Calculated properties

Crystal; Symmetry; System; Functional; Result
LiBe2InTe4; I-42m, no. 121; wavelength: 470, thickness: 400, diameter: 20, bias: 0.8, gap: HSE06, bands: semilocal; AMSET (on r²SCAN's bands); "electron drift mobility in the photodiode 104.8 cm²/(V s); hole mobility in the photodiode 113.1 cm²/(V s)"
SrSe3; P-421m, no. 113; -; r²SCAN+rVV10; average volume per atom 26 Å³/atom
Li2VO3; C2/m, no. 12; -; r²SCAN+U, Reuss's bound at 300 K; K_R (300 K, r2SCAN+U) 103.9 GPa
LuBiCl6; R-3, no. 148; -; the Bethe-Salpeter equation (on r²SCAN's bands); "E_b^BSE (lowest singlet exciton) 0.823 eV; energy of the first bright exciton relative to the lowest singlet exciton 0.000 meV; energy difference ΔE between the first non-dark singlet state and the lowest singlet state 0.000 meV; total oscillator strength of the first bright excitonic transition 4.22 per nm³; f_osc (first bright exciton, optimal polarization) 6.3 per nm³; ΔE_ST 561.4 meV"
V2WRe; P4/mmm, no. 123; -; r2SCAN; average volume per atom 14 Å³/atom
NaRuO2; Fd-3m; -; SCAN; "largest site-resolved magnetic moment 0.68 Bohr magnetons; μ_0M 0.28 T; Fermi-level spin polarization magnitude 100 %; energy gain of the FM state over the most stable alternative spin configuration 14 meV per magnetic atom"
Cu4MgNb2Te8; C222, no. 21; -; HSE06; calculated band gap 1.4 eV
Ti4NbN4; I4/m, no. 87; -; r2SCAN; bulk modulus B_0 264 GPa